Computed values

## Hf4Rh3Zn in I4/mmm
PBEsol results
remark: without LO-TO splitting
maximum zone-center phonon frequency (no LO-TO splitting): 188 1/cm

## Ga5P3Sb2 in Imm2
PBEsol results
remark: doubtful: the average over energy may be far from the value at the Fermi level itself, and can even change the other way
density of states within about 0.4 eV of the Fermi energy: 0.027 states/eV per atom

## YCu2Si2, (100) film, ca. 8 Å thick, outermost copper exchanged for gold
HSE06 results
density of states within about 0.2 eV of the Fermi energy: 0.339 states/eV per atom

## B1 magnesium selenide, Ni-for-Mg substitution (Ni_Mg), 1 of 27 replaced
mTASK results
remark: doubtful
computed largest energy gap near the Fermi level: 2.028 eV
expt.: undoped MgSe (zincblende, F-43m): band gap 4.0 eV

## NbPt, (100) film, ca. 9 Å thick, outermost niobium exchanged for titanium
HSE06 results
E_vac − EF: 4.20 eV

## Mg3Sc6O in R-3m, No. 166, neutral Sc vacancy (V_Sc) (site 2 of 2), 40-atom cell, chemical potentials of the pure elements
r²SCAN results
E_form: 1.28 eV

## thortveitite-type scandium pyrogermanate in C2/m, No. 12, Ru-for-Ge substitution (Ru_Ge), 1 of 6 replaced
HSE06 results
energy of substitution: 3.76 eV

## Fe2Pt2PdNi(010) surface in Cm, No. 8, 3.8 Å thick film
HSE06 results
computed band gap: 0.00 eV

## FePd2Ni6(001) surface in C2/m, No. 12, 10.8 Å thick film
HISS results
remark: doubtful: the run may have ended in a false, metastable or unconverged electronic or spin state
E_vac − EF: 4.21 eV

## cubic zinc peroxide, Pb-for-Zn substitution (Pb_Zn), 1 of 16 replaced
HSE06 results
energy of substitution: 2.40 eV

## delta-AuSn in P63/mmc, Ga substituting for Au, 12.5% Ga
PBEsol results
density of states within about 0.4 eV of the Fermi energy: 0.385 states/eV per atom

## Pd3Cu3Sn2 in Pmmm
PBEsol results
lattice constant a: 3.933 Å
cell length b: 3.840 Å
c lattice constant: 7.820 Å
density ρ: 10.51 g/cm³
nearest-neighbor distance averaged over all atoms: 2.711 Å
average distance d_avg from Pd to the 12 nearest atoms: 2.763 Å

## Ti5In(10-10) surface in P-62m, No. 189, 8.7 Å thick film
r²SCAN results
E_vac − EF: 3.09 eV

## Y3Pd2Sn3 in P31m, No. 157
PBEsol results
density of states within about 0.4 eV of the Fermi energy: 0.484 states/eV per atom

## In4AlP4As in I-4m2, No. 119, Si-for-Al substitution (Si_Al), 1 of 5 replaced
PET-OMat-S (machine-learned potential) results
energy of substitution: 1.30 eV

## IrPt3Ge4 in Pm, neutral Pt vacancy (site 1 of 3), 32-atom cell, from the pure elements
r²SCAN+D3(BJ)-ATM+SOC results
remark: doubtful: it includes the strain energy of another functional's geometry
E_form: 1.32 eV

## tristrontium dibismuthide in R-3, No. 148, Te-for-Bi substitution (Te_Bi), with 8.33% tellurium
HSE06 results
computed highest occupied to lowest unoccupied eigenvalue gap: 0.051 eV
net spin magnetisation per cell: 0.992 μB
maximum site-projected spin moment: 0.043 μB

## VMo2CrN4 in P-6m2, No. 187, Nb-for-Mo substitution (Nb_Mo), 1 of 8 replaced
r²SCAN results
density of states within about 0.4 eV of the Fermi energy: 0.456 states/eV per atom

## α-tin monosulfide in Pnma, No. 62, Rh-for-Sn substitution (Rh_Sn), 1 of 16 replaced
BLYP results
computed highest occupied to lowest unoccupied eigenvalue gap: 0.178 eV

## monoclinic Ba2BiSbO6(010) surface, 9.0 Å thick film
PBEsol results
VBM depth below vacuum: 4.93 eV

## Mg2YPd(001) surface in Cmcm, No. 63, 16.5 Å thick film
HSE06 results
computed band gap: 0.00 eV

## Ti3Pt in Pm-3n, No. 223, Zn-for-Pt substitution (Zn_Pt), 1 of 8 replaced
N12 results
energy of substitution: 2.04 eV

## CaMn2NP in Cmcm, (100) surface, 5.3 Å film
r²SCAN results
nearest-neighbor distance averaged over all atoms: 2.062 Å
z_max − z_min of the slab's atomic positions: 3.703 Å
min. internuclear distance: 1.789 Å

## Na2HgSnSe4(100) surface in I-4, No. 82, 10.1 Å thick film
PBEsol results
VBM depth below vacuum: 5.32 eV

## Tl2TcF6 in P-3m1, No. 164, Cd-for-Tl substitution (Cd_Tl), 1 of 6 replaced
LDA results
remark: doubtful: the average over energy may be far from the value at the Fermi level itself, and can even change the other way
density of states within about 0.4 eV of the Fermi energy: 0.899 states/eV per atom

## VNiGa(11-20) surface in P6_3/mmc, No. 194, 8.2 Å thick film
r²SCAN results
E_vac − EF: 4.97 eV

## SnTe5 in P2/m, (100) surface, 16.4 Å film
r²SCAN+D3(BJ)-ATM results
surface energy: 0.37 J m⁻²

## scandium dioxide(010) surface in C2/m, No. 12, 6.7 Å thick film
HSE06 results
VBM depth below vacuum: 5.67 eV

## K2CdO2 in Pbcn, No. 60, Ca-for-K substitution (Ca_K), 1 of 16 replaced
r²SCAN results
energy of substitution: -1.44 eV

## Sc6Pd5In in C2/m
rev-vdW-DF2 results
density of states within about 0.4 eV of the Fermi energy: 0.750 states/eV per atom

## Mg2Hg6SeSTe6 in Pm
MACE-MPA-0 (machine-learned potential) results
average volume per atom: 34.2 Å^3/atom

## Cs2NbBr2I4(110) surface in C2/m, No. 12, 13.6 Å thick film
r²SCAN results
density of states within about 0.2 eV of the Fermi energy: 1.101 states/eV per atom